DFT results

Task: estimate the r2SCAN result for LiBaAgGeS4 (I-4).
Answer: mean Bader basin volume (Li) 4.0 Å³, mean Bader basin volume (Ag) 22.7 Å³, mean Bader basin volume (Ba) 26.3 Å³, mean Bader basin volume (Ge) 12.4 Å³ and mean Bader basin volume (S) 29.9 Å³

Task: estimate the r2SCAN result for Ca₅Mg₄Rh₄ (I4/m).
Answer: mean Bader basin volume (Ca) 15.5 Å³, mean Bader basin volume (Mg) 8.5 Å³ and mean Bader basin volume (Rh) 44.2 Å³

Task: estimate the r2SCAN result for YRh₃Ge₂ (P6/mmm).
Answer: mean Bader basin volume (Y) 15.8 Å³, mean Bader basin volume (Rh) 18.8 Å³ and mean Bader basin volume (Ge) 14.2 Å³

Task: estimate the r2SCAN result for Y₃CS₂ (C2/m).
Answer: mean Bader basin volume (Y) 14.6 Å³, mean Bader basin volume (C) 21.4 Å³ and mean Bader basin volume (S) 26.6 Å³